When a two-dimensional crystal of ordered W0.5Mo0.5STe (biaxially strained in plane by +1.2%) is calculated with r2SCAN meta-GGA (remark: doubtful), the hole effective mass mh* harmonically averaged over directions is 0.486 m_e.
When a sheet of HfZrSe2Te2 (-1% uniaxial strain along a shortest lattice vector) is calculated with PET-MAD-S 1.6 (machine-learned potential), the energy difference ΔE with respect to the unstrained lattice is 0.691 meV atom⁻¹ and the uniaxial stress (tension positive) is -0.511 N/m.
When silver tellurite (No. 12) (uniaxial [100] strain of -3%, laterally clamped) is calculated with DFT (PBEsol), the average nearest-neighbour interatomic distance is 2.008 Å, the shortest Ag–X distance (X in the first shell) is 2.045 Å and the longest Ag–neighbour distance in the first coordination sphere is 2.420 Å.
We ran DFT (PBEsol) on Co3Al (No. 164) ([11-20] axis strained uniaxially by -3%) and found that its DOS near EF (about ±0.4 eV) is 1.001 states/eV per atom and its highest spin moment of any atom is 1.639 μB.